We ran r²SCAN+rVV10 on amorphous In51Ge26Si23 oxide (remark: a learned potential made the glass) and found that its harmonic cV at 100 K is 0.190 J/g·K, its harmonic cV at 150 K is 0.276 J/g·K, its harmonic cV at 200 K is 0.344 J/g·K, its harmonic cV at 250 K is 0.397 J/g·K, its harmonic cV at 300 K is 0.438 J/g·K and its harmonic cV at 400 K is 0.494 J/g·K.